Calculated properties

MnFeAl in P4/nmm was studied in r2SCAN meta-GGA, where its bulk modulus equals 107 GPa.
Sn$_3$Ge$_8$VTe$_{12}$ in Cm was studied in r2SCAN+rVV10 (remark: the magnetic order is undecided), where its net magnetic moment equals 0.12 μB per atom.
Within r2SCAN meta-GGA, Ba$_2$Mg$_2$Al$_{15}$ in R-3m is found to have a net magnetic moment of 0.00 μB per atom.
Within r2SCAN+rVV10, AlTeI in P2$_1$/c is found to have a bulk modulus of 17 GPa.